First-principles data

We ran DFT (r2SCAN) on vacant N site near the boundary between Al₂SiO₅ and GaN(0001) (in GaN, 3.5 Å from interface 2 (GaN (0001̄), N face, against Al₂SiO₅), 4 Ga neighbours) (remark: one site in one model; not converged with the cell's size; an unsure charge correction; the same calculation in HSE06 missed its lab check) and found that its U_eff (q = +2) is -0.47 eV and its U_eff (q = +1) is 2.09 eV.

We ran hybrid DFT (HSE06) on a C vacancy near the nitrided SiO₂/4H-SiC interfaces on both polar faces (0.8 Å into the 4H-SiC from interface 2, the C face, (000-1), of 4H-SiC against nitrided SiO2, at a site bonded to 1 O + 3 Si) (remark: one site in one model; the defect moves or rebonds away from this site; this method missed its lab check) and found that its U_eff (q = +1) is -0.21 eV.

When interstitially incorporated H close to where the SiO₂ film meets the Si(001) substrate in model 2 (Δz = 1.3 Å into Si from interface 1, 2 Si bonded in the +1 state, 1 Si in the -1 state) is calculated with TASK (remark: one site in one model; the same calculation in HSE06 missed its lab check), the U_eff (q = 0) is 0.29 eV.

When interstitial O atom in the vicinity of the a-La₂O₃/a-SiO₂ interface (2.0 Å into the amorphous SiO2 from interface 1, bonded to 1 La + 1 O + 1 Si at charge 0, bonded to 2 Si at charge -2) is calculated with DFT (r2SCAN) (remark: one site in one model; includes a wider rearrangement of the stack; the defect moves or rebonds away from this site; not converged with the cell's size; its depth differs with its charge; the same calculation in HSE06 missed its lab check), the U_eff (q = -1) is -1.61 eV.

When an As-site vacancy near the interface of Al₂O₃ atop As-terminated GaAs(001) (6.5 Å into the GaAs from interface 1, the upper As-terminated (001) face of GaAs against Al2O3, at a site bonded to 4 Ga) is calculated with TASK (remark: one site in one model; the defect moves or rebonds away from this site; not converged with the cell's size; the same calculation in HSE06 missed its lab check), the U_eff (q = -1) is 0.06 eV and the U_eff (q = -2) is -0.24 eV.

We ran HISS on interstitial O near the Al₂O₃/GaN(0001) interface (0.0 Å into the GaN from interface 2, the N face, (000-1), of GaN against Al2O3, bonded to 3 Ga at charge +2, bonded to 3 Al at charge -2) (remark: one site in one model; includes a wider rearrangement of the stack; the defect moves or rebonds away from this site; not converged with the cell's size; its depth differs with its charge; the same calculation in HSE06 missed its lab check) and found that its U_eff (q = 0) is 1.42 eV.

We ran DFT (r2SCAN) on interstitial O in amorphous Ga-Zn-O with an Ga/Zn atomic ratio of 1/2 (at a site where it rests at charge 0 as a peroxide ion, with O bonded to Zn at 1.97 Å, Zn at 2.04 Å, Zn at 2.20 Å, and O bonded to Zn at 2.01 Å, Ga at 2.20 Å, Zn at 2.50 Å) (remark: a learned potential made the glass; not checked against measurements, and a related check on crystals missed; a single hole may be bound too weakly; one site in one model) and found that its U_eff is -0.53 eV.

We ran TASK on a single Si vacancy in the near-interface region of Si₂N₂O on (001)-oriented Si (site bonded to 2 N + 2 Si, 0.9 Å into Si from interface 1) (remark: one site in one model; a nearby site is lower; a lower state of another sort isn't counted; includes a wider rearrangement of the stack; the carrier is trapped on other atoms nearby; its rebonding leaves an atom further out short of a bond; not converged with the cell's size; the same calculation in HSE06 missed its lab check) and found that its U_eff (q = -2) is -0.12 eV.

We ran DFT (r2SCAN) on interstitial O near the interfaces of ZrO₂ over SiO₂ on Si(001) (0.2 Å into the amorphous SiO2 from interface 3, the second interface of SiO2 with ZrO2, bonded to 1 O + 2 Zr at charge 0, bonded to 2 Zr at charge -2) (remark: one site in one model; the defect moves or rebonds away from this site; not converged with the cell's size; its depth differs with its charge; the same calculation in HSE06 missed its lab check) and found that its U_eff (q = -1) is -0.72 eV.

When interstitial oxygen near the interface between amorphous SiO₂ and amorphous InGaZnO₄ in model 2 (6.3 Å into the amorphous InGaZnO4 from interface 2, bonded to 1 Ga + 1 In + 1 Zn at charge +2, bonded to 1 Ga + 1 In + 1 Zn at charge -2) is calculated with hybrid DFT (HSE06) (remark: one site in one model; the defect moves or rebonds away from this site; this method missed its lab check), the U_eff (q = +1) is 0.21 eV.

We ran hybrid DFT (HSE06) on H_i near the SiO₂/Al₀.₂₅Ga₀.₇₅N interfaces (polar faces of Al₀.₂₅Ga₀.₇₅N) (0.0 Å into the amorphous SiO2 from interface 2, the N face, (000-1), of Al0.25Ga0.75N against SiO2, bonded to 1 O at charge +1, bonded to 1 N at charge -1) (remark: one site in one model; the H stays a proton, with its electrons on the stack's own atoms; its depth differs with its charge; this method missed its lab check) and found that its U_eff (q = 0) is -0.19 eV.

We ran DFT (r2SCAN) on a near-interface V_Si at SiO₂/relaxed Si₀.₇₅Ge₀.₂₅(001) (1.2 Å into the Si0.75Ge0.25 from interface 1, at a site bonded to 1 Ge + 1 O + 2 Si) (remark: one site in one model; includes a wider rearrangement of the stack; the carrier is trapped on other atoms nearby; its rebonding leaves an atom further out short of a bond; the same calculation in HSE06 missed its lab check) and found that its U_eff (q = +1) is 1.37 eV.

When an N vacancy near the interface of Si3N4 on the polar faces of GaN (0.8 Å into the GaN from interface 2, the N face, (000-1), of GaN against Si3N4, at a site bonded to 3 Ga + 1 Si) is calculated with DFT (r2SCAN) (remark: one site in one model; not converged with the cell's size; the same calculation in HSE06 missed its lab check), the U_eff (q = 0) is -0.69 eV, the U_eff (q = -1) is 1.13 eV and the U_eff (q = -2) is 0.25 eV.

We ran hybrid DFT (HSE06) on interstitial C atom in the vicinity of the a-Al₂O₃/a-InGaZn₄O₇ interface (5.7 Å into the amorphous InGaZn4O7 from interface 2, bonded to 3 O at charge +4, bonded to 1 In + 2 O at charge +2) (remark: one site in one model; includes a wider rearrangement of the stack; not converged with the cell's size; an unsure charge correction; its depth differs with its charge; this method missed its lab check) and found that its U_eff (q = +3) is -3.63 eV.